## cubic Ba2TlSbO6 in Fm-3m
PET-MAD-S 1.6 (machine-learned potential) results
V/N: 15 Å³/atom

## orthorhombic V2CoGa in Immm, +1.12% shear strain between [001] and [010]
MACE-MPA-0 (machine-learned potential) results
remark: doubtful: it relaxed to a cell whose proportions differ from the given one's by over 8%
strain-induced change in total energy: 0.443 meV atom⁻¹
τ: 0.996 GPa

## tetragonal MnPd5As in P4/mmm, -1% biaxial strain in the (001) plane
r2SCAN results
remark: not the ground state
total magnetic moment per atom: 0.0 Bohr magnetons per atom

## orthorhombic Nb3GeN in Cmcm
PET-OMat-S (machine-learned potential) results
Hill-averaged shear modulus GH: 85.31 GPa
polycrystalline Young's modulus (Hill): 224.3 GPa
Poisson's ratio νH in the Hill approximation: 0.314
isotropic aggregate VP: 6.202 km s⁻¹
polycrystalline shear wave velocity: 3.227 km s⁻¹
Debye temperature (elastic): 437.8 K

## trigonal LaNiO6Br in P312, spins up-up-down
PBEsol results
average nearest-neighbor distance: 1.916 Å

## trigonal Sn2VS3Te3 in P3m1
PBEsol+SOC results
density of states within about 0.2 eV of the Fermi energy: 0.605 states/eV per atom
largest atomic spin magnetic moment: 1.511 μB
maximum on-site orbital magnetic moment (absolute value): 0.029 μB

## tetragonal Sr2CaRuO6 in I4/m
r²SCAN+SOC results
density of states within about 0.2 eV of the Fermi energy: 0.315 states/eV per atom
largest atomic spin magnetic moment: 1.409 μB
maximum on-site orbital magnetic moment (absolute value): 0.030 μB

## trigonal Hf2ZrSn2Te10 in P-3m1
r²SCAN+D3(BJ) results
formation energy: -0.7 eV per atom

## cubic V12Sn2SiGe in Fm-3
PET-OMat-S (machine-learned potential) results
bulk modulus B: 152 GPa

## trigonal CdHfN2 in P3m1
r2SCAN results
harmonic mean of the directional hole effective masses: 0.391 m0
Hill-averaged shear modulus GH: 64.08 GPa
polycrystalline Young's modulus (Hill): 172.0 GPa
second-order elastic constant C11: 328.8 GPa
second-order elastic constant C12: 115.7 GPa

## tetragonal CoPd5Si3 in I-4m2
HSE12s results
calculated E_gap: 0.0 eV

## trigonal Ga5Al3Se5S3 in P3m1, at 1.5 GPa
r²SCAN+D3(BJ) results
calculated lowest direct band-gap energy E_dir: 1.861 eV